HSE06 predicts that monoclinic F₆Li₂Zr [C2/c] has a calculated bandgap energy of 8.55 eV.
r2SCAN+rVV10 gives tetragonal AuPd₄Se₂Tl₃ [I4/mmm] a calculated bandgap energy of 0.00 eV.
HSE06 predicts that Tl2SrHfS4 [C2/c] has a calculated bandgap energy of 2.06 eV.
r2SCAN predicts that trigonal Ag₂O₂Sc [P3̄m1] has a calculated bandgap energy of 0.00 eV.
r2SCAN predicts that orthorhombic NbSnTa [Fdd2] has a calculated bandgap energy of 0.00 eV.
HSE06 gives orthorhombic Cs₂O₅Po₂ [Amm2] a calculated bandgap energy of 2.14 eV.
HSE06 gives monoclinic SSe₅ [P2/c] a calculated bandgap energy of 0.93 eV.
HSE06 predicts that orthorhombic Bi₂O₆PbTe [Cmc2₁] has a calculated bandgap energy of 3.24 eV.
HSE06+D3 gives trigonal Ba₃CN₂O₂ [P3̄m1] a calculated bandgap energy of 3.72 eV.
DD-r2SCANH gives orthorhombic Cl₂K₄S₃ [Pmn2₁] a calculated bandgap energy of 3.93 eV.
HSE06 gives Na3NbS4 [I-42m] a calculated bandgap energy of 3.38 eV.
r2SCAN+rVV10 predicts that RbNaH2 [R-3m] has a calculated bandgap energy of 3.34 eV.